Simulation summary

Mg2Pt3Zn3 (space group Amm2) / PET-MAD-S 1.6 (machine-learned potential) (remark: without LO-TO splitting) / highest Γ-point phonon frequency: 348 1/cm
Co9Ti2Ta (space group P-3m1) / EAM (force field) / Voigt–Reuss–Hill shear modulus: 63.64 GPa / Young's modulus (Voigt–Reuss–Hill average): 169.9 GPa / highest Γ-point phonon frequency of the simulation cell: 334.9 1/cm / Hill-averaged Poisson ratio: 0.335 / polycrystalline longitudinal elastic wave velocity v_l: 5.367 km/s / transverse sound velocity v_t of the polycrystalline aggregate: 2.675 km/s
PbSc3 (space group P63/mmc) / HSE06 (remark: without LO-TO splitting) / highest Γ-point phonon frequency: 237 1/cm
orthorhombic CuSrO2, (010) in-plane biaxial strain of -1% / r2SCAN (remark: doubtful: a missing or small moment may come from starting with too little spin, or none) / density of states within about 0.2 eV of the Fermi energy: 0.169 states/eV per atom